Q: What does rev-vdW-DF2 on r2SCAN+rVV10 geometries give for the reaction Si-O + HCl → Si-Cl + H-O of one molecule with one Si-O bond in organosilicate glass (SiCOH) with CH2 as a quarter of its bridges (modelled as Si32C16O48H32) (at one 1.62 Å bond picked as typical, with the attacked Si bonded to 3 O and 1 C, and the leaving O to 2 Si at an angle of 142° to the bond) (remark: not checked against measurements; the glass is a bond-switching model)?
A: The energy of the pre-reaction complex relative to the gas-phase molecule and the bare glass is -0.18 eV.

Q: What does PBEsol on r2SCAN+rVV10 geometries give for Si in place of Hf at the 180° domain wall on (010) in polar orthorhombic (Pca21) Hf0.5Zr0.5O2 (with the tetragonal pattern kept and the polar layers in register, cations ordered in planes that alternate along c, at -2% biaxial strain across the polar axis, charge 0, defect at (0, 0, 0) of the non-polar parent's cell, one defect per 53 Å² of wall) (remark: not checked against measurements; the wall slides freely from some places)?
A: The defect-to-DW binding energy (positive means attraction) is 0.674 eV.

Q: What does RPBE on r2SCAN geometries give for a knocked-on aluminum atom in alumina (corundum phase, site bonded to 6 oxygen atoms, 190-atom box at 0 K, one simulation with 39.1 eV transferred to the atom, knocked about 3° off one of its bonds toward that neighbor, 3° from head-on with a bonded neighbor, 115° from the c direction, initial line of flight missing the oxygen atom 1.9 Å ahead by 0.1 Å) (remark: not checked against measurements)?
A: The trajectory's peak potential energy above that of the defect-free crystal is 27.10 eV.

Q: What does PBEsol on rescaled r2SCAN geometries (VASP) give for Zr solute atom at an In lattice site, coherent TB on (111), in cubic indium phosphide [F-43m, no. 216] (rotation twin, q = +1, ΔE = E(defect at twin) − E(defect in bulk on the polar fault's lower-energy side)) (remark: not checked against measurements; uncertain by about 0.005 eV from the potential step across the fault)?
A: The site energy at 1.3 Å from the fault center toward the anion face (hexagonal stacking) is -0.051 eV and the segregation energy in a cubic-stacked layer 2.1 Å from the fault centre towards the cation face is -0.032 eV.

Task: estimate the HISS result for an O2_i molecule in a-In-Ga-Zn-O at an In:Ga:Zn atomic ratio of 3:1:1 (at a site next to a void, relaxing in charge state 0 to triplet O2 with one O–In bond of 2.59 Å and the other O not bonded to any metal) (remark: a learned potential made the glass; not checked against measurements, and a related check on crystals missed; one site in one model; includes a lasting rearrangement of the glass).
Answer: transition level (-2/0) below Ec 0.84 eV, acceptor level (-1/0) below Ec 1.07 eV and double acceptor level (-2/-1) below Ec 0.62 eV

Task: estimate the RPBE//rev-vdW-DF2 result for the reaction C2H2* → 2 CH* on Rh(111) precovered with 6.0 CO per nm² (1.01 nm² cell) (remark: not checked against measurements).
Answer: ΔEr (each adsorbed species calculated separately) -0.38 eV

Q: What does HSE06-D3(BJ)//r2SCAN+rVV10 give for the reaction Hf(HCOO)* + F* + HCOOH(g) → Hf(HCOO)2* + HF(g) at a top Hf atom (originally bonded to 6 F) on HfF4(100) (1.52 nm² cell) (remark: not checked against measurements)?
A: The energy change on ligand uptake is -0.16 eV.

Q: What does r2SCAN+rVV10 give for tetrakis(dimethylamido)hafnium adsorbed on a full inhibitor layer of trimethoxy(propyl)silane (bound by Si(nPr)(OMe)3 + H* → SiC5H13O2* + CH4O; 2.0 per nm²), less one molecule per cell, on amorphous TiO2 with 4.1 OH per nm² (1.46 nm² cell) (remark: one patch of a glass that a learned potential made)?
A: The nearest-neighbour distance from the molecule's H to surface Ti is 2.92 angstrom, the elevation of the precursor's Hf above the highest non-hydrogen atom of the undisturbed layer is 1.3 angstrom and the Bader net charge of the adsorbate is 0.04 e.

Task: estimate the rev-vdW-DF2 result for the reaction CH3C(CH2)C(CH2)CH2* + O* → CH3C(CH)C(CH2)CH2* + OH* on Ru(10-15).
Answer: carbon-hydrogen distance in the activated complex (bond being broken) 1.54 angstrom, forming H-O bond distance at the TS 1.28 angstrom, rigid-slab imaginary frequency at the first-order saddle point, given as a positive number 1642 cm^-1, q_ads(TS), net Bader charge -1.19 e and ZPE correction to Ea,fwd -0.15 eV

Q: What does PBEsol give for an O vacancy in a sandwich of monoclinic HfO2(010) between Pt(111) electrodes (2.1 angstrom from the electrode's outer atomic plane at interface no. 2, bonding partners 3 Hf and 1 Pt, 9.4×10¹³ per square centimetre) (remark: one site in one model)?
A: The number of electrons transferred from the defect to the electrode (Bader) is 0.78.

Q: What does PBEsol give for Al-doped, O-deficient tetragonal Hf0.5Zr0.5O2 (P42/nmc) with Al on 12.5% of cation sites and compensating vacancies on 3.12% of O sites (polar-phase (001) in-plane lattice, ε∥ = +2%, this phase in its lowest-energy epitaxial orientation, single quasirandom Hf14Zr14Al4O62 supercell) (remark: not checked against measurements; the tetragonal cell is distorted, and is tetragonal only on average)?
A: The mean electronic dielectric constant is 5.01.

Q: What does r2SCAN give for a pair made of Li replacing Zn and Mg replacing Zn in monoclinic IGZO [P2/m, no. 10] (ordered rows of gallium and zinc, defect charge -1) (remark: such values missed their lab check)?
A: The ΔEB(O 1s) w.r.t. perfect bulk (initial-state approx., 1 atom, 1.4 Å from defect center) is -0.85 eV, the ΔEB(O 1s) w.r.t. perfect bulk (initial-state approx., 1 atom, 1.6 Å from defect center) is -0.97 eV, the initial-state O 1s BE shift vs. the perfect crystal (avg. of 2 atoms, 2.7 Å from defect center) is -0.81 eV, the initial-state O 1s BE shift vs. the perfect crystal (avg. of 2 atoms, 2.8 Å from defect center) is -0.60 eV, the ΔEB(O 1s) w.r.t. perfect bulk (initial-state approx., 1 atom, 3.3 Å from defect center) is -0.79 eV and the ΔEB(O 1s) w.r.t. perfect bulk (initial-state approx., 1 atom, 3.4 Å from defect center) is -0.54 eV.

Task: estimate the rev-vdW-DF2 result for Hf(N(CH3)2)Cp adsorbed on Si-terminated HfSi(210) (axes b < c < a).
Answer: Bader net charge Q_ads 0.25 e, ΔΦ (after minus before adsorption) at one adsorbate per 1.07 nm² -0.92 eV and highest unscaled harmonic adsorbate frequency ω_max 3149 cm^-1

Task: estimate the r2SCAN result for an O atom (bonded to 3 Ga; 3.53 Å from the defect) at an O vacancy (charge +2; the missing O was bonded to 3 Ga; nearest metals Ga at 2.1 Å, Ga at 2.4 Å, Ga at 3.0 Å, Ga at 3.2 Å and Ga at 3.5 Å) in amorphous Ga2O3 (remark: such values missed their lab check; a learned potential made the glass; the structure isn't a minimum in HSE06; includes a lasting rearrangement of the glass).
Answer: ¹⁷O C_Q 6.80 MHz and EFG asymmetry parameter η 0.21

Task: estimate the PBE0-D3(BJ)//ωB97X-D3(BJ) result for ion-pair production in the gas phase (e + PdF4 → PdF3⁺ + F⁻ + e) (remark: not checked against measurements; a ground state's spin is unsure).
Answer: thermochemical onset at 0 K 10.93 eV

Q: What does rev-vdW-DF2 give for the dissociation of adsorbed CH3CN into adsorbed CH2CN and H on the Al/Co-terminated CoAl(110) surface (remark: not checked against measurements)?
A: The ΔEr (each adsorbed species calculated separately) is 0.40 eV.

Task: estimate the r2SCAN result for w-Al0.75Sc0.25N:B with B at 8.33% of cation sites ((0001) film, -2% biaxial strain, one Al32Sc12B4N48 SQS, lowest-barrier unconstrained switching path found, 48 f.u.) (remark: not checked against measurements).
Answer: energy barrier to polarisation reversal, ΔEb 56.3 meV per formula unit

Task: estimate the optB88-vdW//r2SCAN+rVV10 result for the reaction [C2H2N3]* + MoCl5 → Cl* + [C2H2N3]MoCl4 at a full inhibitor layer of 1,2,4-triazole (bound by triazole + NH2* → C2H2N3* + NH3; 3.4 per nm²) on amorphous Si3N4 surface with 4.3 NH2 nm⁻² and 4.3 NH nm⁻² (1.16 nm² periodic slab model) (remark: not checked against measurements; from a constrained structure, not a true saddle; its edge-sharing tetrahedra may be unusually reactive; one patch of a glass that a learned potential made; the slab has a lower form).
Answer: transition-state energy relative to the separated reactants 0.80 eV and transition-state energy relative to the adsorbed state 2.37 eV

Task: estimate the r2SCAN result for w-ZnO:Mg with Mg at 16.7% of cation sites ((0001) film, -2% biaxial strain, one Zn40Mg8O48 SQS, single-domain) (remark: not checked against measurements).
Answer: C11 214 GPa, C12 133 GPa, C13 117 GPa, C33 253 GPa and C44 35 GPa

Task: estimate the DLPNO-CCSD(T)/CBS//B3LYP-D4 plus ωB97M-V/SMD solvation result for the aqueous oxidation of the Si-Si bond of SiH2(SiH3)-SiH3 (a cluster model of silicon) by H2O2 with H3O⁺ (1 mol dm⁻³ preassociated etchant, 3 further water molecules treated explicitly, oxidation in one elementary step) (remark: this method missed its lab check; the change with temperature is unreliable).
Answer: log10(k_Eyring/s⁻¹) per bond at 80 °C with 1 mol/L pre-associated etchant -7.0

Task: estimate the PBEsol result for Ce-doped monoclinic ZrO2 (P21/c) with 6.25% of cation sites substituted (polar-phase (001) in-plane lattice, ε∥ = -1%, this phase in its lowest-energy epitaxial orientation, single quasirandom Zr30Ce2O64 supercell) (remark: not checked against measurements).
Answer: mean strain-clamped static permittivity, electronic plus ionic 20.9, static ε^S33 in the film frame, long axis along the normal and twofold axis in the plane 17.6, mean electronic dielectric constant 5.47, smallest eigenvalue of the static εr tensor at zero strain change 17.4, ε2^S (static, ε1^S ≤ ε2^S ≤ ε3^S, principal values) 22.0 and highest principal component of the static clamped-strain permittivity 23.2

Q: What does transition-state theory on r2SCAN+rVV10 give for the reaction O-[C3H9Si]* + HfCpCl3 → O-Hf(C5H5)Cl2* + [C3H9Si]Cl (HfCpCl3 = trichloro(cyclopentadienyl)hafnium) at a full inhibitor layer of (dimethylamino)trimethylsilane (bound by SiMe3(NMe2) + H* → SiC3H9* + C2H7N; 2.8 per nm²), less one molecule per cell, on amorphous SiO2 with 4.1 OH per nm² (1.45 nm² cell, gas at 10 Pa) (remark: not checked against measurements; one patch of a glass that a learned potential made; the slab has a lower form; with estimated vibrations)?
A: The log10(r_net / s⁻¹) per site at 150 °C, competing reactions neglected is -15.8, the log10(r_net / s⁻¹) per site at 250 °C, competing reactions neglected is -13.2 and the log10(r_net / s⁻¹) per site at 350 °C, competing reactions neglected is -11.4.

Task: estimate the harmonic transition-state theory on RPBE//rev-vdW-DF2 result for hydrogen transfer from adsorbed C2H2 to the N-terminated ε-TaN(10-11) surface to form adsorbed CHC.
Answer: log10 k_fwd (s⁻¹) at 200 °C -0.1, log10 k_fwd (s⁻¹) at 300 °C 2.3, log10 k_fwd (s⁻¹) at 400 °C 4.0, log10 kb (s⁻¹ per site, unit coverages) at 300 °C 2.9 and log10 of the reaction probability per gas-surface collision at 300 °C 0.0

Q: What does optB88-vdW//rev-vdW-DF2 give for the reaction SiCl3F* → SiCl3* + F* on Si-terminated Mo5Si3(110) (remark: the same calculation in rev-vdW-DF2 missed its lab check)?
A: The transition-state energy relative to the adsorbed reactant is 0.87 eV and the transition-state energy relative to the gas-phase reactant is 0.38 eV.